Simulation summary

When the ZnCu5Au4 (110) surface (C2/m) (11.2-Å-thick slab) is calculated with BEEF-vdW (remark: doubtful: it includes the strain energy of another functional's geometry), the surface formation energy is 1.12 J/m2.
When the GaIn3As4 (11-20) surface (P3m1) (10.5-Å-thick slab) is calculated with r2SCAN+D4, the surface formation energy is 0.58 J/m2.
We ran hybrid DFT (HSE06) on the KHS (100) surface (Cmcm) (4.6-Å-thick slab) and found that its surface formation energy is 0.14 J/m2.
When the BaPt2GeBi (100) surface (P2_1/m) (4.8-Å-thick slab) is calculated with DFT-PBEsol, the surface formation energy is 0.66 J/m2.
When the (110) surface of Pt3Sn2 (Pnma) (8.9 Å film) is calculated with DFT-PBEsol, the surface formation energy is 1.26 J/m2.
We ran DFT (r2SCAN) on the CrNb4N5 (100) surface (I4/m) (10.3-Å-thick slab) (remark: doubtful) and found that its surface formation energy is 1.63 J/m2.
When the Ga3CuTi3 (100) surface (C2/m) (9.8-Å-thick slab) is calculated with DFT (r2SCAN), the surface formation energy is 2.25 J/m2.
When the PdTi2N (11-20) surface (R-3m) (7.3-Å-thick slab) is calculated with DFT-PBEsol, the surface formation energy is 2.30 J/m2.
When the YB2C (010) surface (Pbam) (3.4-Å-thick slab) is calculated with DFT (r2SCAN), the surface formation energy is 2.50 J/m2.
When the PtLaAs (11-20) surface (P-6m2) (6.5-Å-thick slab) is calculated with PET-OMat-S (machine-learned potential), the surface formation energy is 1.07 J/m2.
When the Cs2GeI4 (100) surface (I4/mmm) (14.5-Å-thick slab) is calculated with DFT (LDA) (remark: doubtful: it includes the strain energy of another functional's geometry), the surface formation energy is 0.22 J/m2.
When the AlV4MgC2 (11-20) surface (P-6m2) (5.8-Å-thick slab) is calculated with DFT (r2SCAN), the surface formation energy is 2.72 J/m2.
We ran r2SCAN+SOC on the MoW2Nb (110) surface (F-43m) (4.5-Å-thick slab) and found that its surface formation energy is 3.05 J/m2.
When the (11-20) surface of Sc5C (R-3m) (8.1 Å film) is calculated with MACE-MPA-0 (machine-learned potential), the surface formation energy is 1.40 J/m2.
We ran HISS on the HfAs (001) surface (Cmcm) (4.4-Å-thick slab) (remark: doubtful: it includes the strain energy of another functional's geometry) and found that its surface formation energy is 1.36 J/m2.
When the VTiC (110) surface (I-42d) (4.8-Å-thick slab) is calculated with MACE-MPA-0 (machine-learned potential), the surface formation energy is 2.79 J/m2.
We ran DFT-PBEsol on the Pt3S2Se2Te2 (010) surface (Cm) (7.7-Å-thick slab) and found that its surface formation energy is 0.97 J/m2.
When the Ga3Zn6Sr2 (10-10) surface (P-62m) (6.7-Å-thick slab) is calculated with DFT-PBEsol, the surface formation energy is 0.82 J/m2.
We ran MS0 on the RuMo2V3 (110) surface (P4/mmm) (4.3-Å-thick slab) (remark: doubtful: it includes the strain energy of another functional's geometry) and found that its surface formation energy is 3.01 J/m2.
We ran DFT-PBEsol on the Mn3P (110) surface (I-4) (12.4-Å-thick slab) (remark: doubtful) and found that its surface formation energy is 2.07 J/m2.
We ran hybrid DFT (HSE06) on the LaSrSi4 (100) surface (I-4m2) (6.6-Å-thick slab) (remark: doubtful: it includes the strain energy of another functional's geometry) and found that its surface formation energy is 0.98 J/m2.
When the AgHfGe2 (101) surface (P4/nmm) (7.1-Å-thick slab) is calculated with hybrid DFT (HSE06) (remark: doubtful: it includes the strain energy of another functional's geometry), the surface formation energy is 1.51 J/m2.
We ran DFT-PBEsol on the In4ScN5 (010) surface (Cm) (7.0-Å-thick slab) and found that its surface formation energy is 1.47 J/m2.
When the La2Se3 (010) surface (P2_1/m) (10.6-Å-thick slab) is calculated with DFT-PBEsol, the surface formation energy is 0.76 J/m2.